{"formula": "low-density amorphous InGaZnO₄ (5.53 g/cm³)", "case": "O atom (bonded to 2 In and 1 Ga; 2.78 Å from the defect) at interstitial H (charge -1; as H on metal; nearest metals In at 1.9 Å, In at 2.0 Å, In at 3.6 Å, In at 3.7 Å and In at 3.7 Å)", "xc": "r²SCAN", "remark": "such values missed their lab check; a learned potential made the glass; usually not the lowest form at this charge", "quadrupole coupling C_Q of ¹⁷O [MHz]": 5.49, "field-gradient asymmetry η": 0.35}
{"formula": "amorphous In-Ga-Zn oxide (In:Ga:Zn = 5:1:6)", "case": "O atom (bonded to 2 In and 1 Ga; 3.87 Å from the defect) at interstitial H (charge +1; as a hydroxyl; nearest metals Zn at 2.4 Å, Zn at 2.5 Å, In at 2.5 Å, Zn at 2.5 Å and Ga at 2.6 Å)", "xc": "LAK on r²SCAN geometries", "remark": "such values missed their lab check; a learned potential made the glass", "quadrupole coupling C_Q of ¹⁷O [MHz]": 4.34}
{"formula": "amorphous In-Zn-O with In:Zn = 5:1", "case": "O atom (bonded to 3 In and 1 Zn; 3.76 Å from the defect) at an O vacancy (charge +2; the missing O was bonded to 2 In and 1 Zn; nearest metals In at 1.9 Å, Zn at 2.0 Å, In at 2.2 Å, In at 3.0 Å and In at 3.2 Å)", "xc": "LAK on r²SCAN geometries", "remark": "such values missed their lab check; a learned potential made the glass; the structure isn't a minimum in HSE06", "quadrupole coupling C_Q of ¹⁷O [MHz]": 1.67}
{"formula": "amorphous In-Ga-Zn oxide (In:Ga:Zn = 4:2:3)", "case": "O atom (bonded to 2 In and 2 Zn; 3.50 Å from the defect) at an O vacancy (charge +2; the missing O was bonded to 2 In and 1 Zn; nearest metals Zn at 2.0 Å, In at 2.4 Å, In at 2.6 Å, In at 3.1 Å and Zn at 3.1 Å)", "xc": "LAK on r²SCAN geometries", "remark": "such values missed their lab check; a learned potential made the glass", "quadrupole coupling C_Q of ¹⁷O [MHz]": 2.13}
{"formula": "amorphous mixed oxide of indium, gallium and zinc in the atomic proportions 1:1:2", "case": "O atom (bonded to 1 In and 3 Zn; 3.37 Å from the defect) at interstitial H (charge -1; as H on metal; nearest metals Zn at 1.7 Å, Ga at 1.7 Å, Zn at 2.9 Å, Zn at 3.0 Å and In at 3.3 Å)", "xc": "HSE06 on r²SCAN geometries", "remark": "such values missed their lab check; a learned potential made the glass; usually not the lowest form at this charge; includes a lasting rearrangement of the glass; the sign means little, as η is near 1", "quadrupole coupling C_Q of ¹⁷O [MHz]": 2.08}
{"formula": "amorphous mixed oxide of indium, gallium and zinc in the atomic proportions 3:1:2", "case": "O atom (bonded to 1 Ga and 3 Zn; 2.74 Å from the defect) at interstitial H (charge -1; as a hydroxyl; nearest metals Zn at 2.3 Å, Ga at 2.4 Å, Zn at 2.7 Å, In at 2.8 Å and Ga at 2.8 Å)", "xc": "LAK on r²SCAN geometries", "remark": "such values missed their lab check; a learned potential made the glass; it may ionize in a larger cell; metals trap two of the electrons, and in HSE06 such forms are almost never as stable as charge +1; includes a lasting rearrangement of the glass", "quadrupole coupling C_Q of ¹⁷O [MHz]": -2.05}
{"formula": "amorphous In-Ga-O with In:Ga = 1:1", "case": "O atom (bonded to 3 In and 1 Ga; 3.21 Å from the defect) at interstitial H (charge -1; as a hydroxyl; nearest metals Ga at 2.5 Å, In at 2.7 Å, Ga at 2.8 Å, In at 3.1 Å and Ga at 3.3 Å)", "xc": "HSE06 on r²SCAN geometries", "remark": "such values missed their lab check; a learned potential made the glass; it may ionize in a larger cell; metals trap two of the electrons, and in HSE06 such forms are almost never as stable as charge +1; includes a lasting rearrangement of the glass; the sign means little, as η is near 1", "quadrupole coupling C_Q of ¹⁷O [MHz]": 2.01}
{"formula": "amorphous mixed oxide of indium, gallium and zinc in the atomic proportions 1:1:4", "case": "O atom (bonded to 1 In and 3 Zn; 3.09 Å from the defect) at an O vacancy holding one H (charge +1; as H on metal; the missing O was bonded to 4 Zn; nearest metals Zn at 2.0 Å, Zn at 2.0 Å, Zn at 2.0 Å, Zn at 3.0 Å and Zn at 3.4 Å)", "xc": "LAK on r²SCAN geometries", "remark": "such values missed their lab check; a learned potential made the glass", "quadrupole coupling C_Q of ¹⁷O [MHz]": 2.73}
{"formula": "amorphous In-Ga-Zn oxide (In:Ga:Zn = 2:1:1)", "case": "O atom (bonded to 1 In and 2 Ga; 3.83 Å from the defect) at an O vacancy holding one H (charge +1; as H on metal; the missing O was bonded to 2 Ga and 1 Zn; nearest metals Ga at 1.9 Å, Zn at 1.9 Å, Ga at 2.4 Å, Ga at 2.4 Å and Ga at 3.4 Å)", "xc": "LAK on r²SCAN geometries", "remark": "such values missed their lab check; a learned potential made the glass; the sign means little, as η is near 1", "quadrupole coupling C_Q of ¹⁷O [MHz]": -4.36}
{"formula": "amorphous Ga-Zn oxide (Ga:Zn = 1:2)", "case": "O atom (bonded to 1 Ga and 3 Zn; 2.92 Å from the defect) at an O vacancy (charge 0; the missing O was bonded to 2 Ga and 1 Zn; nearest metals Ga at 1.6 Å, Ga at 1.6 Å, Zn at 2.9 Å, Zn at 3.4 Å and Zn at 3.4 Å)", "xc": "r²SCAN", "remark": "such values missed their lab check; a learned potential made the glass; includes a lasting rearrangement of the glass", "quadrupole coupling C_Q of ¹⁷O [MHz]": 2.51, "field-gradient asymmetry η": 0.78}
{"formula": "amorphous In-Ga-O with In:Ga = 1:2", "case": "O atom (bonded to 2 In and 2 Ga; 2.99 Å from the defect) at interstitial H (charge -1; as a hydroxyl; nearest metals In at 2.6 Å, In at 2.7 Å, Ga at 2.9 Å, Ga at 3.0 Å and Ga at 3.2 Å)", "xc": "LAK on r²SCAN geometries", "remark": "such values missed their lab check; a learned potential made the glass; metals trap two of the electrons, and in HSE06 such forms are almost never as stable as charge +1; includes a lasting rearrangement of the glass", "quadrupole coupling C_Q of ¹⁷O [MHz]": -1.01}